Simulation summary

- Cu1 Mo1 Zr2 [P4/mmm, No. 123], (1 1 0) face, 9.4 Å thick film: LDA (remark: doubtful: it includes the strain energy of another functional's geometry) surface energy 2.1 J/m2
- Ni3 Pt2 Si2 [C2/m, No. 12]: PBEsol formation energy -0.6 eV/atom
- Bi1 O2 Y2 [I4/mmm, No. 139], point defect In_Y, 1 out of 10: HSE06 density of states within about 0.4 eV of the Fermi level 0.115 states/eV per atom
- NaMoF6 [Fm-3m], (001) surface, 8.3 Å film: SCAN+rVV10 largest spin moment on one atom 0.842 μB
- Bi1 S4 Sb1 Sc2 [C2, No. 5]: vdW-DF-C09 (remark: doubtful: the cell and its end members may not have kept one structure) energy of mixing from ScBiS2 and ScSbS2 in the C2/c structure -0.658 meV/atom
- As1 Li2 P1 Sr2 [Pmc21, No. 26]: PET-OMAD-S (machine-learned potential) shear modulus (Hill average) 28.66 GPa, Young's modulus (Hill average) 69.62 GPa, highest zone-centre vibration of the computed cell 366.7 cm⁻¹, energy of mixing from LiSrAs and LiSrP in the Pnma structure 2.722 meV/atom, Poisson's ratio (Hill average) 0.215, longitudinal speed of sound in a polycrystal 4.583 km/s
- Sc3 Si5 [P-62m, No. 189]: r²SCAN volume 17 Å³/atom
- Rh1 Ti1 Zn1 [P-3m1, No. 164], point defect Nb_Ti, 1 out of 12: r²SCAN lattice constant a 4.371 Å, lattice constant c 5.265 Å, mean distance from the doped site to its 14 nearest neighbours 2.867 Å, change in volume per atom 0.715 %